| Formula | Space group | System | Functional | Remark | A_iso(⁸⁹Y) [MHz] | Anisotropic ⁸⁹Y hyperfine parameter b (A∥ = a + 2b) [MHz] |
|---|---|---|---|---|---|---|
| cubic yttrium(III) oxide | Ia3̄ | Y vacancy (V_Y), charge -2, spin 1/2, on the Y site with 6 O at a mean 2.28 Å, about C1 symmetry, nucleus: Y with 6 O at 2.20 to 2.37 Å, 2.29 Å from the atom with the most spin | DD-PBE0 on HSE06 geometries | this charge is never the stable one; the isotropic part lacks core polarization | 7.63 | -0.17 |